When S-site F (F_S) in Zn4SeS3 in P-43m (ordered compound, μ_i set to the pure elements) is calculated with HSE06 (remark: not checked against measurements), the formation energy (E_F = E_g/2) is -1.06 eV, the ground-state defect charge for E_F − E_V = E_g/2 is 1 e, the defect formation energy at the valence band maximum (q = +1) is -2.58 eV and the defect formation energy at the valence band maximum (q = -1) is 2.05 eV.